Computed values

Within vdW-DF3-opt2, the (010) surface of HfNiGe [Pnma, no. 62] (9.6 Å thick layer) is found to have a computed band gap of 0.0 eV.